Computed values

CaVF6 (P-1) | r2SCAN+U | Ca-projected ⟨ωph⟩: 221 cm-1 | V-projected ⟨ωph⟩: 372 cm-1 | F-projected ⟨ωph⟩: 279 cm-1
c-Zr3N4 | r2SCAN meta-GGA | Zr-projected ⟨ωph⟩: 212 cm-1 | N-projected ⟨ωph⟩: 491 cm-1
ordered BaTe0.5Se2.5 (Cm) | r2SCAN+rVV10 | Ba-projected ⟨ωph⟩: 71 cm-1 | Te-projected ⟨ωph⟩: 101 cm-1 | Se-projected ⟨ωph⟩: 120 cm-1
3R-WS2 | r2SCAN+rVV10 | W-projected ⟨ωph⟩: 176 cm-1 | S-projected ⟨ωph⟩: 339 cm-1